DFT results

r2SCAN+rVV10 predicts that Y replacing Ga at the 180° (11-20) DW in wurtzite-phase GaN (the armchair inversion boundary, charge 0, one defect per 114 Å² of wall) (remark: not checked against measurements) has a binding energy to the wall (positive if they attract) of 0.128 eV and a size of its energy difference between the two domains of 0.000 eV.